{"formula": "boron nitride", "sg": "F-43m", "case": "B-site vacancy, charge 0, spin 3/2, about Td symmetry, nucleus: B with 4 N at 1.56 Å, 3.85 Å from the atom with the most spin, mean of 12 alike", "xc": "HSE06", "remark": "in a test radical the isotropic part was over 25% off the all-electron value", "a_iso(¹¹B) [MHz]": 0.42, "dipolar hyperfine coupling T of ¹¹B (A∥ = a_iso + 2T) [MHz]": 0.29}